Computed values

When WSi$_2$ (C11b) (211) twin boundary with P on W sites (one W atom replaced by solute per 0.85 nm² of GB, 0.8 Å from the boundary plane) is calculated with r2SCAN (remark: not checked against measurements; the solute relaxes over 1 Å off that site), the segregation energy from substitutional solution in the WSi$_2$ bulk (negative when the solute is bound) is -2.57 eV.
We ran r2SCAN on Cu replacing W at the coincidence heterointerface of the tetragonal polymorph of WSi$_2$, (110) face, and the Ti-terminated (111) face of TiN (solute occupying the most open W site, one per 0.71 nm², surface cells matched 4:9, rotated by 0.2°, TiN strained 1.2% and 0.4%) (remark: not checked against measurements; an idealized interface, with no sites tried inside the TiN) and found that its segregation energy from substitutional solution in the WSi$_2$ bulk (negative when the solute is bound) is -2.44 eV.